First-principles data

[PBEsol] orthorhombic Zn₅CdGeO₈ (Immm), at the lattice parameters of Zn₅CdSnO₈ (remark: doubtful): harmonic mean of the directional hole effective masses = 0.799 m_0
[rVV10] n-decane (C₁₀H₂₂), at 1.5 gigapascals (remark: doubtful): harmonic mean of the directional hole effective masses = 2.100 m_0
[r2SCAN] InCl₃ (indium(III) chloride), 2D slab (remark: doubtful: two programs disagree under PBEsol): harmonic mean of the directional hole effective masses = 2.068 m_0
[r2SCAN+D3(BJ)] rhombohedral LaH₂Br (R3̄m): harmonic mean of the directional hole effective masses = 0.564 m_0
[TASK] MgLa2GeO6 (R-3), -3% biaxial strain in the (0001) plane (remark: doubtful): harmonic mean of the directional hole effective masses = 1.666 m_0
[r2SCAN+D3(BJ)-ATM] orthorhombic C₆H₁₁AuCl₂S₃ (P2₁2₁2₁), +2% uniaxial strain parallel to [001]: harmonic mean of the directional hole effective masses = 4.973 m_0
[r2SCAN+D3(BJ)] triclinic C₃H₅N₉ (P1̄), +1% isotropic strain within the (001) plane (remark: doubtful): harmonic mean of the directional hole effective masses = 5.458 m_0
[r2SCAN+D3(BJ)] C26H10F2N4S2 (P-1), at 3 GPa (remark: doubtful: the cell isn't fully relaxed): harmonic mean of the directional hole effective masses = 1.281 m_0